gas-phase reaction TaBr5 + H2 → TaHBr4 + HBr by PBE0-D3(BJ) (remark: not checked against measurements; the saddle lies below the separated products) => activation enthalpy at 298 K (one step, from separated reactants) 96.8 kJ/mol, activation entropy at 298 K and 1 bar (one step, from separated reactants) -115 J/(mol K)
the gas-phase protolysis Ir(EtCp)(chd) + CH3OH → Ir(CH3O)(chd) + EtCpH, EtCpH: 1-ethylcyclopentadiene, chd: 1,3-cyclohexadiene by r2SCAN-D4//ωB97X-D3(BJ) (remark: the same calculation in ωB97M-V missed its lab check on activation energies; the saddle lies below the separated products; part of the path wasn't followed, so the barrier may be higher) => activation enthalpy at 298 K (from separated reactants, singlet path) 105.0 kJ/mol
the gas-phase reaction Al(N(CH3)2)(C2H5)2 → AlH(N(CH3)2)(C2H5) + C2H4 by RPBE//PBE0-D3(BJ) (remark: the same calculation in ωB97M-V missed its lab check on main-group barriers) => activation enthalpy at 298 K (one step) 144.5 kJ/mol
gas-phase reaction ZnH(SiH3) → Zn + SiH4 by ωB97M(2)//PBE0-D3(BJ) (remark: not checked against measurements) => activation enthalpy at 298 K (one step) 277.9 kJ/mol